First-principles data

crystal	case	functional	bond length d(Ru-H) [Å]	minimum Ru–Ru bond length [Å]	longest Ru–Ru bond [Å]
adsorbate-free Ru(0001)	surface Ru atom (bonded to H and 9 Ru; level with the adsorbate-free surface's top heavy atom) beside intact adsorbed 2,2,6,6-tetramethyl-3,5-heptanedione (enol), coverage 0.63 per nm²	r2SCAN+rVV10	2.02	2.56	2.74